Holes in ZnAl2S4 (Fd-3m) was studied in HSE06 + spin-orbit coupling, where its Seebeck coefficient at 300 K and a carrier concentration of 1e+18 cm⁻³ equals 691 uV/K, its Seebeck coefficient at 300 K and a carrier concentration of 1e+19 cm⁻³ equals 492 uV/K, its Seebeck coefficient at 300 K and a carrier concentration of 1e+20 cm⁻³ equals 295 uV/K and its Seebeck coefficient at 300 K and a carrier concentration of 1e+21 cm⁻³ equals 107 uV/K.

BaIr2B2 (I4/mmm) was studied in r2SCAN + spin-orbit coupling (remark: The undoped crystal's own electrons and holes change the coefficient by 10 μV/K or more up to 10²¹ per cm³ at 300 K, up to 10²¹ at 600 K and up to 10²¹ at 900 K, and the second set's often at heavier doping and lower temperature too. Those values hang on the overlap, and on giving electrons and holes the same relaxation time. r2SCAN can close a real gap. HSE06 gives these bands no gap), where its intrinsic Seebeck coefficient along the a axis at 300 K equals 10 uV/K, its intrinsic Seebeck coefficient along the a axis at 600 K equals 19 uV/K, its intrinsic Seebeck coefficient along the a axis at 900 K equals 23 uV/K, its thermopower S (undoped, c direction, 300 K) equals -11 uV/K, its thermopower S (undoped, c direction, 600 K) equals -24 uV/K and its thermopower S (undoped, c direction, 900 K) equals -37 uV/K.

Within r2SCAN+rVV10, LaCuTe2 (P21/c) (300 K) is found to have a median mean free path of heat-carrying phonons of 32 nm, a median v_g of heat-carrying phonons of 1.8 km s⁻¹ and a median τ of heat-carrying phonons of 16 ps.

Within r2SCAN + spin-orbit coupling, Zr2Pd2InSb (I-42d) (remark: The undoped crystal's own electrons and holes change the coefficient by 10 μV/K or more up to 10¹⁹ per cm³ at 600 K and up to 10²⁰ at 900 K, and the second set's often at heavier doping and lower temperature too. Those values, of which some even have their sign reversed, hang on the gap, and on giving electrons and holes the same relaxation time. HSE06 gives these bands a gap of 0.63 eV) is found to have an intrinsic carrier density at 300 K of 1.9e+15 cm^-3, an intrinsic carrier density at 600 K of 1.2e+18 cm^-3 and an intrinsic carrier density at 900 K of 1.3e+19 cm^-3.

Within r2SCAN and r2SCAN+rVV10, anti-K2NiF4-type Ca4Sb2O is found to have an optical dielectric constant of 7.71, an ionic dielectric constant of 14.2, a refraction index of 2.78, a birefringence magnitude of 0.105, a below-gap reflectance of 0.221 and an electronic dipole polarizability of 29.1 Å³ per formula unit.

Within r2SCAN+U and HSE06, high-temperature clinopyroxene LiCrSi2O6 is found to have a ν of the strongest IR band of 863 cm-1, an intensity of the strongest infrared line of 1513 km/mol, an infrared intensity sum of 8315 km/mol and an ω_LO,max of 1201 cm-1.

Within r2SCAN meta-GGA, calcium oxide is found to have a mean static relative permittivity ε_s of 14.2, an average polar optical phonon energy ħω_po of 70 meV and a mean phonon energy of 36 meV. Experiment gives it a static permittivity of 12 (NaCl type).

Gd2GeCl2 (P-3m1) (600 K) was studied in r2SCAN+rVV10, where its median heat-carrier speed in the most thermally conductive direction equals 1.7 km s⁻¹ and its τ_median of heat carriers along the axis of largest κ equals 7.9 ps.